r2SCAN gives a Re atom occupying a Ta lattice site in TaSi2 (tantalum silicide) [P6222] a Bader charge of Re of -0.54 e, a magnetic moment of Re of 0 μB, a relaxation volume of -5.1 Å³, a shortest Re-Si distance of 2.57 Å and a shortest Re-Ta distance of 3.26 Å.
r2SCAN gives Re diffusion by exchange with a vacancy in MoP (molybdenum phosphide) [P-6m2] (substituting for Mo, as a complex with a vacant Mo site) a Bader charge of Re (at the transition state) of 0.45 e, a magnetic moment of Re (at the transition state) of 0.89 μB, a relaxation volume (at the transition state) of 2.5 Å³, a shortest Re-P distance (at the transition state) of 2.21 Å and a shortest Re-Mo distance (at the transition state) of 2.65 Å.
r2SCAN+rVV10 predicts that one Re atom on substrate-free monolayer 1H-WS2 with an isolated O_S point defect in the top S sublayer (as-landed position, atom supplied from below) has a Bader charge of Re of 0.59 e, a Hirshfeld moment of Re of 1.78 μB, a net spin moment of 3 μB, a shortest Re-S distance of 2.22 Å and a shortest Re-W distance of 2.84 Å.
r2SCAN gives Re_i diffusion in IrO2 (iridium oxide) [P42/mnm] a Bader charge of Re (at the transition state) of 1.77 e, a magnetic moment of Re (at the transition state) of 0.52 μB, a relaxation volume (at the transition state) of 16.2 Å³, a shortest Re-O distance (at the transition state) of 1.99 Å and a shortest Re-Ir distance (at the transition state) of 2.51 Å.